scalar-relativistic LDA run on an isolated pair of neutral Na and P atoms, lowest electronic state found, relative to the separate atoms (remark: not checked against measurements) finished: interaction energy (2.4 Å apart) = -1.580 eV